First-principles data

formula, system, theory, remark, result
bare TiN(100) surface, "reaction [C6H6N]* + RuCpEt(CO)2 → Et* + [C6H6N]Ru(C5H5)(CO)2 (RuCpEt(CO)2 = dicarbonyl(cyclopentadienyl)(ethyl)ruthenium) at a full inhibitor layer of aniline (bound by aniline → C6H6N* + ½ H2; 4.5 per nm²), 1.78 nm² periodic slab model", r²SCAN+rVV10, "not checked against measurements; from a constrained structure, not a true saddle", energy of the transition state with respect to the separated reactants 5.68 eV; activation energy from the adsorbed state 6.18 eV
amorphous MoO₃ with 4.1 × 10¹⁴ OH/cm² (model of Mo native oxide), "reaction Hf(NMe2)4 → Hf(NMe2)3* + NMe2* (Hf(NMe2)4 = tetrakis(dimethylamido)hafnium) at a full inhibitor layer of pyridine (bound by pyridine → C5H4N* + H*; 2.0 per nm²), 1.46 nm² periodic slab model", optB88-vdW//r²SCAN+rVV10, "not checked against measurements; a surface atom is drawn up, over an unknown barrier; from a constrained structure, not a true saddle; its electronic state is in doubt; one patch of a glass that a learned potential made", "energy of the transition state with respect to the separated reactants -1.20 eV; activation energy from the adsorbed state 0.12 eV; shift of the transition-state energy by the inhibitor, inhibited less uninhibited surface, each at its best site 0.17 eV"
bare W(110), "reaction [C8H18O3P]H* + HfCl4 → [C8H18O3P]HfCl3* + HCl at a full inhibitor layer of octylphosphonic acid (bound by OctPO3H2 → PC8H18O3* + ½ H2; 5.4 per nm²), 1.48 nm² cell", rev-vdW-DF2//r²SCAN+rVV10, "not checked against measurements; from a constrained structure, not a true saddle", energy of the transition state with respect to the separated reactants 4.18 eV; activation energy from the adsorbed state 4.62 eV
"amorphous WO3 with 4.1 OH per nm² (a model of tungsten's native oxide), carrying the product of O-H* + Mo(MeCp)(CO)2(NO) → O-Mo(CO)2(NO)* + MeCpH", "reaction Mo(CO)2(NO)* + H2 → MoH(CO)2(NO)* + H* (with that H on an atom that held the fragment), 1.46 nm² periodic slab model", rev-vdW-DF2//r²SCAN+rVV10, not checked against measurements; a lower path may exist; one patch of a glass that a learned potential made; the path was followed in a higher electronic state; the precursor's own reaction is doubtful, energy of the transition state with respect to the separated reactants 1.14 eV
a-SiO₂ with a surface OH coverage of 4.1 per nm², "reaction O-[C10H23Si]* + MoO2Cl2 → O-MoOCl2(O[C10H23Si])* at a full inhibitor layer of (dimethylamino)dimethyl(octyl)silane (bound by SiMe2(nOct)(NMe2) + H* → SiC10H23* + C2H7N; 2.8 per nm²), 1.45 nm² periodic slab model", HSE06-D3(BJ)//r²SCAN+rVV10, not checked against measurements; an unconfirmed saddle; one patch of a glass that a learned potential made; the slab has a lower form, energy of the transition state with respect to the separated reactants 1.43 eV; activation energy from the adsorbed state 2.23 eV
clean Ru(101̄0), "reaction Ru(EtCp)2 → C14H17Ru* + H* (by C-H scission; Ru(EtCp)2 = bis(ethylcyclopentadienyl)ruthenium) at a full inhibitor layer of (dimethylamino)trimethylsilane (bound by SiMe3(NMe2) → SiC5H14N* + ½ H2; 2.2 per nm²), 0.92 nm² periodic slab model", optB88-vdW//r²SCAN+rVV10, not checked against measurements; its electronic state is in doubt; r2SCAN+rVV10's magnetism here may be an artefact, "energy of the transition state with respect to the separated reactants -0.38 eV; activation energy from the adsorbed state 0.96 eV; shift of the transition-state energy by the inhibitor, inhibited less uninhibited surface, each at its best site 2.76 eV; ΔEr for forming the adsorbed products from the non-interacting reactants -1.10 eV"
a-HfO₂ with a surface OH coverage of 6.7 per nm², "reaction O-H* + HfCl4 → O-HfCl3* + HCl at a full inhibitor layer of 1,2-ethanedithiol (bound by ethanedithiol + OH* → C2H5S2* + H2O; 3.3 per nm²), 1.19 nm² periodic slab model", r²SCAN+rVV10, not checked against measurements; an unconfirmed saddle; one patch of a glass that a learned potential made, "energy of the transition state with respect to the separated reactants 0.07 eV; activation energy from the adsorbed state 1.21 eV; shift of the transition-state energy by the inhibitor, inhibited less uninhibited surface, each at its best site 1.71 eV"
"NH₂/H-terminated Si(100)-(2×1) (one of each per dimer, all NH₂ on the same side of the dimer row)", "reaction Si-H* + MoCl5 → Si-Cl* + MoHCl4 at a full inhibitor layer of butanethiol (bound by BuSH + NH2* → C4H9S* + NH3; 3.4 per nm²), less one molecule per cell,, 1.18 nm² periodic slab model", optB88-vdW//r²SCAN+rVV10, not checked against measurements; an electron may have moved between the precursor and the surface, "energy of the transition state with respect to the separated reactants -0.41 eV; activation energy from the adsorbed state 0.98 eV; shift of the transition-state energy by the inhibitor, inhibited less uninhibited surface, each at its best site 0.30 eV"
a-Al₂O₃ with a surface OH coverage of 7.2 per nm², "reaction O-H* + InCp → O-In* + CpH (InCp = (cyclopentadienyl)indium) at a full inhibitor layer of aniline (bound by aniline + OH* → C6H6N* + H2O; 4.5 per nm²), less one molecule per cell,, 1.11 nm² periodic slab model", r²SCAN+rVV10, not checked against measurements; one patch of a glass that a learned potential made; the slab has a lower form, "energy of the transition state with respect to the separated reactants 0.55 eV; activation energy from the adsorbed state 1.00 eV; shift of the transition-state energy by the inhibitor, inhibited less uninhibited surface, each at its best site 0.69 eV; ΔEr for forming the adsorbed products from the non-interacting reactants -0.75 eV; reaction energy from the separated reactants to the separated products -0.35 eV"
bare W-terminated WC(0001), "reaction Ru(tmm)(CO)3 → Ru(tmm)(CO)2* + CO* (Ru(tmm)(CO)3 = tricarbonyl(trimethylenemethane)ruthenium), 0.88 nm² periodic slab model", optB88-vdW//r²SCAN+rVV10, r2SCAN+rVV10 missed its lab check on barriers; a lower path may exist, energy of the transition state with respect to the separated reactants -5.23 eV
wurtzite ZnO(0001) surface hydroxylated with 5.6 OH/nm² at bridging sites, "reaction Ru(tmm)(CO)3 → RuC7H6O3* (in which the surface's O-H bond parts; Ru(tmm)(CO)3 = tricarbonyl(trimethylenemethane)ruthenium) at a full inhibitor layer of (dimethylamino)trimethylsilane (bound by SiMe3(NMe2) + H* → SiC3H9* + C2H7N; 2.8 per nm²), 1.44 nm² periodic slab model", r²SCAN+rVV10, not checked against measurements; the polar slab has an unscreened field, energy of the transition state with respect to the separated reactants 1.34 eV; activation energy from the adsorbed state 1.72 eV; ΔEr for forming the adsorbed products from the non-interacting reactants 0.98 eV
clean Cu(111), "reaction Ru(EtCp)2 → C14H17Ru* + H* (by C-H scission; Ru(EtCp)2 = bis(ethylcyclopentadienyl)ruthenium) at a full inhibitor layer of imidazole (bound by imidazole → C3H3N2* + ½ H2; 6.1 per nm²), less one molecule per cell,, 1.48 nm² periodic slab model", rev-vdW-DF2//r²SCAN+rVV10, not checked against measurements, "energy of the transition state with respect to the separated reactants 1.69 eV; activation energy from the adsorbed state 2.30 eV; shift of the transition-state energy by the inhibitor, inhibited less uninhibited surface, each at its best site 1.35 eV; ΔEr for forming the adsorbed products from the non-interacting reactants 0.79 eV"